## Zr7C2N6 (P4_332)
GGA-PBEsol results
energy of formation: -1.5 eV/atom

## ScMg2Ni (P4mm)
r²SCAN results
energy of formation: -0.2 eV/atom

## A-lanthanum sesquioxide
PBE0 results
energy of formation: -3.6 eV/atom
experiment: formation enthalpy -3.734 eV/atom (298 K)

## ZnGa14GeN16 (Pmm2)
r2SCANh results
energy of formation: -0.6 eV/atom

## Cu16Zn8Ge7TeS32 (P-4)
r²SCAN results
energy of formation: -0.5 eV/atom

## Os2GeSi (P21)
r²SCAN results
energy of formation: -0.1 eV/atom

## LiCuMgSiO4 (C222_1)
HSE results
energy of formation: -2.3 eV/atom

## LaPtAuSn2 (P21/m)
r²SCAN results
energy of formation: -0.9 eV/atom

## BaNbO3 (Cmcm)
r2SCAN+rVV10 results
energy of formation: -3.1 eV/atom

## HoRh2P2 (P4/nmm)
r²SCAN results
energy of formation: -1.2 eV/atom

## SrMn4(PO4)6 (P2_1)
r2SCAN+U results
energy of formation: -2.3 eV/atom

## Ca5Te3 (P4/nmm)
r2SCAN+rVV10 results
energy of formation: -1.4 eV/atom

## YMn7Co16Al8 (Fm-3m)
r²SCAN results
energy of formation: -0.3 eV/atom

## MgAlSbTe (Pc)
r2SCAN+rVV10 results
energy of formation: -0.6 eV/atom

## TaWSb (P4/nmm)
r²SCAN results
energy of formation: 0.0 eV/atom

## Ni3Sn2Sb (Cmcm)
r²SCAN results
energy of formation: -0.2 eV/atom

## ferrous telluride (Cmc2_1)
r2SCAN+rVV10 results
energy of formation: 0.1 eV/atom

## EuMg7Ga8Al8O32 (C2)
r²SCAN results
energy of formation: -2.8 eV/atom

## Nb7C6 (C2/m)
r²SCAN results
energy of formation: -0.7 eV/atom

## Ir6Pt2B8IBr2 (P-1)
r²SCAN results
energy of formation: -0.3 eV/atom

## MgSi2O5 (Cmme)
r²SCAN results
energy of formation: -3.0 eV/atom

## cubic cobalt monogermanide
GGA-PBEsol results
energy of formation: -0.3 eV/atom

## Cs4ZnSe4 (P2_12_12)
r2SCAN+rVV10 results
energy of formation: -1.1 eV/atom

## Mn2RuCu (P4/mmm)
r²SCAN results
energy of formation: -0.1 eV/atom

## Ba4PbZn2Ge3O14 (P2_1)
r²SCAN results
energy of formation: -2.2 eV/atom

## CaNiO3 (Pnma)
r2SCAN+U results
energy of formation: -1.7 eV/atom

## CrO(PO4) (P4/n)
r²SCAN results
energy of formation: -2.1 eV/atom

## chalcopyrite zinc germanium dinitride
HSE results
energy of formation: -0.2 eV/atom

## Y2AlSiO5N (C2)
r²SCAN results
energy of formation: -3.2 eV/atom

## Pd2AuTl (P4/mmm)
r²SCAN results
energy of formation: -0.2 eV/atom

## Ce2Ho3Pa3O16 (Im-3m)
HSE results
energy of formation: -3.8 eV/atom

## CaPd3Ti4O12 (Im-3)
r²SCAN results
energy of formation: -2.5 eV/atom